Calculated properties

When As2O2S (space group P21/c) is calculated with r²SCAN+rVV10, the ΔH_f is -0.87 eV atom⁻¹.
When Dy2Ti2O7 (space group Fd-3m) is calculated with r²SCAN (remark: 4f moments left out), the net spin moment is 0.00 Bohr magnetons per atom.
We ran HSE on Na3Li3As2 (space group P21/m) and found that its computed energy gap is 1.33 eV.
When AlGeSe3 (space group R-3) is calculated with r²SCAN+rVV10, the shear modulus G is 22 GPa and the modulus of elasticity is 56 GPa.